Q: What does DD-PBE0 on HSE06 geometries give for N substituting for O adjacent to an Y vacancy defect in cubic Y2O3 (charge +1, spin 1/2, on the Y site with 6 O at a mean 2.28 Å, about C1 symmetry, nucleus: Y with 6 O at 2.22 to 2.44 Å and 1 N at 2.94 Å, 2.94 Å from the atom with the most spin) (remark: the isotropic part lacks core polarization)?
A: The ⁸⁹Y Fermi contact coupling a_iso is 1.65 MHz and the ⁸⁹Y uniaxial hyperfine constant (A∥ − a_iso)/2 is -0.33 MHz.